Simulation summary

| Crystal | Symmetry | System | observed | Method | Remark | Result |
|---|---|---|---|---|---|---|
| Co2PdNi4(11-20) surface | R-3m | 5.0 Å thick | - | r2SCAN | - | γ_surf 2.16 J/m2 |
| Rh3NiAl6 | P3m1 | (11-20) surface, 6.2 Å film | - | PBEsol | - | γ_surf 1.76 J/m2 |
| Ca3Pd2Au | - | (110)-oriented film, approximately 7 Å thick, with Hg on the outermost Au sites | - | WC | - | workfunction 3.12 eV |
| La2Zn3Ge | Pmm2 | Ag_Zn (next to 2 Ge and 1 Zn), 1-in-12 replacement | - | PBEsol | - | substitution energy 0.19 eV |
| TiNb2B2 | P4/mbm | - | - | PBEsol | - | lowest optical-branch frequency at the BZ center (negative for an imaginary mode) 174.0 cm-1 |
| PuPt2Si2 | P4/nmm | - | - | SOGGA | not the ground state | total magnetic moment per atom 1.05 Bohr magnetons per atom |
| γ-TeO2 | P212121 | As substituting for O (next to 1 Te), 1 in 16 | undoped TeO2 (amorphous): optical gap 3.44 eV | r2SCAN | doubtful | calculated maximum bandgap in the neighbourhood of the Fermi energy 1.060 eV |
| Mn3IrSi | P213 | - | - | PBEsol+DMFT | - | calculated band gap Eg 0.00 eV |
| BaIrPtO6 | P312 | (11-20) surface, 7.9 Å film | - | HSE06 | - | γ_surf 1.06 J/m2 |
| Hf2AlC MAX phase(11-20) surface | - | 8.1 Å thick | - | r2SCAN+SOC | doubtful: it includes the strain energy of another functional's geometry | γ_surf 2.42 J/m2 |
| In4AsSb3 | C2/m | (010) surface, 4.2 Å film | - | r2SCAN+D3(BJ)-ATM | - | workfunction 4.67 eV |
| monoclinic gadolinium orthosilicate | - | As_Si, 1-in-4 replacement | - | PBEsol | - | total spin magnetic moment of the cell 55 μB; maximum local spin moment 6.881 μB |